Simulation summary

Task: estimate the r²SCAN+rVV10 result for CaGeTe2 [Pm].
Answer: ρ 5.01 g cm⁻³, energy relative to the most stable decomposition products 47 meV/atom and cohesive energy of the solid 3.77 eV atom⁻¹

Q: What does r2SCAN give for a GaNiHf4(332) slab [No. 124]?
A: The workfunction is 4.08 eV.

Q: What does r²SCAN+rVV10 give for a C12H7O3F(1-11) slab [No. 2]?
A: The specific surface energy is 0.18 J/m^2.

Q: What does r²SCAN+DMFT at 600 K with a fixed double counting give for MgTi2O4 [R3m]?
A: The DMFT magnetic-ion character of the band-edge states (lesser of the two edge values, 0 if there is no gap or a broad band defines it) is 0.00 %.

Task: estimate the HSE06 result for Rb5Cs2O2Br3 [No. 139].
Answer: calculated Eg (direct) 1.92 eV

Task: estimate the r2SCAN result for Sn6Mn6Zr [No. 191].
Answer: ρ 7.69 g cm⁻³, energy relative to the most stable decomposition products 7 meV/atom, cohesive energy of the solid 3.57 eV atom⁻¹ and electronic density of states at the Fermi level N(EF) 0.75 per eV per atom

Task: estimate the r2SCAN result for molybdenum(III) sulfide [No. 11].
Answer: elastic shear modulus 65 GPa and Young's modulus 162 GPa

Task: estimate the diffusion Monte Carlo on cohesion (with LDA's fixed nodes) result for dirubidium telluride [No. 194].
Answer: DMC atomization energy per atom 2.51 eV atom⁻¹

Q: What does r2SCAN give for a sodium carbodiimide(001) slab [No. 12]?
A: The specific surface energy is 0.41 J/m^2.

Q: What does r²SCAN+U give for Fe38O39 [P-1]?
A: The compression modulus is 171 GPa.

Task: estimate the r2SCAN result for L12 ZrIr3 [Pm-3m].
Answer: −ΔE_rxn for H2 uptake 0.00 eV per molecule and first-step H2 uptake by mass 0.00 %

Task: estimate the r2SCAN result for SrTe2 [No. 140].
Answer: cell volume per atom 35.2 Å³ per atom